Calculated properties

At the r2SCAN level, lanthanum diffusion via vacancies in platinum dialuminide [Fm-3m] (replacing aluminum, with an aluminum-site vacancy as its partner) shows a Bader charge of La (at the transition state) of 1.62 e, a magnetic moment of La (at the transition state) of 0 μB, a relaxation volume (at the transition state) of 2.5 Å³, a shortest La-Pt distance (at the transition state) of 2.86 Å and a shortest La-Al distance (at the transition state) of 3.34 Å.